crystal; symmetry; method; result; observed
La2BeO4; Pnma; Boltzmann equation in the hybrid HSE06; "relative coherence contribution to the lattice thermal conductivity at 300 K (BTE, HSE06) 9.00 %; lattice thermal conductivity anisotropy ratio κ_max/κ_min at 300 K (BTE, HSE06) 1.90; lattice thermal conductivity along the least conductive direction at 300 K (BTE, HSE06) 2.98 W/(m·K); mean relative phonon linewidth at 300 K (BTE, HSE06) 2.90 %; mean phonon thermal conductivity at 300 K from Boltzmann transport with the HSE06 hybrid functional 3.92 W/(m·K); HSE06 mean lattice thermal conductivity κ_lat at 300 K including boundary scattering in 20 nm grains 1.77 W/(m·K)"; -
orthorhombic CaZrO3; Pnma; Boltzmann equation in the hybrid HSE06; "relative coherence contribution to the lattice thermal conductivity at 300 K (BTE, HSE06) 15.42 %; lattice thermal conductivity anisotropy ratio κ_max/κ_min at 300 K (BTE, HSE06) 1.17; lattice thermal conductivity along the least conductive direction at 300 K (BTE, HSE06) 3.98 W/(m·K); HSE06 average phonon linewidth-to-frequency ratio at 300 K 2.8 %; κ_l,avg (HSE06, T = 300 K) 4.38 W/(m·K)"; thermal conductivity 4.6 W/(m K) (commercial dielectric ceramic grade)